Au-for-Zr substitution in amorphous Ru50Zr50, mean across local environments, one per site | DFT-r2SCAN (remark: not checked against measurements; a learned potential made the glass; some hops end in hardly any well; only 1 site gave a value; sites were chosen for an easy hop of the host's atom) | ΔE‡ for the hop into a neighboring Zr vacancy: 0.49 eV